Simulation summary

## In0.733Ru0.267Sb (F-43m), disordered solid solution
r²SCAN+rVV10 results
average first-neighbour In–Sb interatomic distance: 2.83 angstrom
average first-neighbour Ru–Sb interatomic distance: 2.54 angstrom

## AgMnSnS4 (Imma), (011) surface, terminated by Sn over Ag, from the bulk band edges
DFT (r2SCAN) results
IP: 4.7 eV

## CuAu-I ordered InGaAs2 (P-4m2), Si on In's site next to a vacancy of Ga, an ordered alloy
hybrid DFT (HSE06) results
remark: Si_In–v_Ga(0) may not be converged; Si_In–v_Ga can rearrange into a lower defect; shallow levels aren't counted
highest stable q: 0 e

## litharge (PbO), vacant oxygen site, defect formation energy minimized over growth conditions
r²SCAN+rVV10 with HSE06 band edges results
remark: further charges may be stable
midgap formation energy: 0.37 eV

## AuIn5Te8 (C2), (001) surface, terminated by InTe2 over Te, from the bulk band edges
hybrid DFT (HSE06) results
EA: 4.3 eV

## CaF2 (Fm-3m), La on Ca's site next to a vacancy of F
hybrid DFT (HSE06) results
remark: La_Ca–v_F(+2) is lower with its parts further apart
ε(2+/+) − Ev: 6.67 eV
Ec − ε(2+/+): 2.78 eV

## Cu2TiSe3 (C2/m), native copper interstitial, defect formation energy minimized over growth conditions
r²SCAN with HSE06 band edges results
midgap formation energy: 0.34 eV

## Ba3Ag4Au2 (C2/m), (31-3) surface, terminated by Ba3Ag4Au2 over Ba3Ag4Au2
DFT (r2SCAN) results
outward shift δz of outer Ba atoms with respect to mid-slab: -0.20 angstrom
outward shift δz of outer Au atoms with respect to mid-slab: -0.14 angstrom

## alpha-quartz SiO2, hydrogen interstitial next to a hydrogen interstitial
hybrid DFT (HSE06) results
remark: the host may rearrange around H_i–H_i(-2)
metastable ε(-/2-) − Ev: 5.76 eV
metastable Ec − ε(-/2-): 2.02 eV

## Fe0.75Rh0.25Ga3 (P42/mnm), disordered solid solution
DFT (r2SCAN) results
V/N: 16 Å3/atom

## NaBeAs (P63/mmc), (10-10) surface, ending in Be (out of BeAs) over As (out of BeAs) and 2 Na, from the bulk band edges
DFT (r2SCAN) results
IP: 3.2 eV

## zircon-type HfSiO4, hafnium–oxygen divacancy
PBE0 results
Eb (Vac(Hf)′′ + Vac(O)^{••} ⇌ (Vac(Hf)-Vac(O))^{×}, positive if bound): 2.95 eV

## Pt4B (R-3m), (0001) surface, terminated by 2 Pt over B
DFT (r2SCAN) results
electron work function: 5.5 eV

## chalcopyrite In0.5Ga0.5P, carbon substituting for phosphorus
hybrid DFT (HSE06) results
ε(0/-) − Ev: 0.04 eV
Ec − ε(0/-): 1.93 eV

## TmCoGa5 (P4/mmm), (100) surface, terminated by TmCoGa2 over 3 Ga
DFT (r2SCAN) results
electron work function: 4.2 eV

## ordered Mg0.25Cd0.75Te (P-43m)
r²SCAN+rVV10 results
V/N: 34 Å3/atom

## LaZnSbO (P4/nmm), interstitial H
hybrid DFT (HSE06) results
ε(+/-) − Ev: 0.25 eV
Ec − ε(+/-): 0.33 eV

## Bi3B5O12 (Pnma), Ce on Bi's site, site 8d at 0.01 0.51 0.6, in the growth that favours it most
r²SCAN+rVV10 with HSE06 band edges results
midgap formation energy: 0.75 eV

## BaMg2P2 (P-3m1), O on P's site, in the growth that favours it most
r²SCAN+rVV10 with HSE06 band edges results
formation energy (charge +1, Fermi level at VBM): 0.58 eV
formation energy (charge 0, Fermi level at VBM): 2.34 eV

## CrNb4S8 (P63/mmc), Cu at infinite dilution
DFT (r2SCAN) results
remark: it replaces Cr; with a chemical potential of -2.48 eV for the replaced atom
heat of solution with respect to the pure elemental solute: -0.54 eV

## Mg2PtZn3 (R-3m), (10-11) surface, ending in PtZn2 over Mg
DFT (r2SCAN) results
electron work function: 4.7 eV

## AgBi4F13 (I-4), strontium substituting for silver
r²SCAN with HSE06 band edges results
remark: further charges may be stable
emission linewidth at 300 K for hole capture by the 0 charge state: 0.79 eV

## hexagonal La2O3 (P-3m1), nitrogen substituting for oxygen next to strontium substituting for lanthanum
DFT (r2SCAN) results
remark: the host may rearrange around N_O–Sr_La(+4); N_O–Sr_La(+4) may not be converged
metastable ε(5+/4+) − Ev: -0.61 eV

## Ca5Bi3F (I4/mcm), bismuth antisite on the fluorine site
r²SCAN+rVV10 with HSE06 band edges results
remark: further charges may be stable
number of unpaired electrons in the 0 charge state: 0.00
number of unpaired electrons in the -1 charge state: 1

## MgTaN2 (I41/amd)
DFT (r2SCAN) results
total DOS at the Fermi energy calculated with SOC: 0.20 per eV per atom
cohesive energy including spin-orbit coupling: 5.99 eV/atom

## AgCu2PS4 (I-42m), arsenic substituting for sulfur
r²SCAN with HSE06 band edges results
ε(0/-) − Ev: 1.32 eV
Ec − ε(0/-): 1.22 eV

## stannite Cu2CdSnTe4, vacant copper site, defect formation energy minimized over growth conditions
r²SCAN+rVV10 with HSE06 band edges results
midgap formation energy: 0.14 eV

## Ti2Si2O7 (C2/m), (001) surface, terminated by Si over O, from the bulk band edges
hybrid DFT (HSE06) results
IP: 5.7 eV

## Sc2Se3 (Fddd), zirconium substituting for scandium, Wyckoff position 16g (0.12, 0.12, 0.04), chemical potential limit giving the lowest defect formation energy
r²SCAN with HSE06 band edges results
remark: further charges may be stable
midgap formation energy: -0.36 eV

## AlN (Fm-3m), N on Al's site
hybrid DFT (HSE06) results
ε(2+/+) − Ev: 0.56 eV
Ec − ε(2+/+): 5.49 eV
ε(+/0) − Ev: 1.30 eV
Ec − ε(+/0): 4.76 eV
ε(0/2-) − Ev: 1.73 eV
Ec − ε(0/2-): 4.33 eV

## Ni2Cu8Au (C2/m), neutral Cu vacancy, site 4i at 0.45 0 0.28, Cu-rich
DFT (r2SCAN) results
unrelaxed defect formation energy: 1.02 eV
net magnetic moment change Δμ: 0.0 μB

## CoNi3Si4 (Pm), (100) surface, terminated by Si over CoNi and, on the other side, terminated by Si over 2 Ni
DFT (r2SCAN) results
surface energy averaged over both terminations: 2.64 J/m2
mean tensile surface stress τ (in-plane average): 1.8 N/m